compound  system  method  remark  result
otherwise H-covered Si(110)  band of the antisymmetric B-H stretch of BH2 bonded to Si (one mode per cell) at the reacting site after the step BH3(g) → BH2* + H* (at two bonded surface atoms (bare Si and bare Si)), 1.3 nm² cell  rev-vdW-DF2  the product may have lower forms  mean length of the stretching bonds 1.199 Å
thermal ALD of Rh on Rh(111) from Rh(CH2CHCH2)(CO)2, then H2O  doses: 10 Pa for 2 s then 100 Pa for 10 s, with 5 s purges  a mean-field microkinetic model on rev-vdW-DF2 (worse than guessing on published processes)  this model missed its lab check; the model has no sink for the precursor's carbon, so any that stays limits growth; unlimited, CVD-like growth from an endless supply of gas, with solid C favoured  net Rh growth per cycle (300 °C) 16 atoms/nm²; net Rh growth per cycle (400 °C) 300 atoms/nm²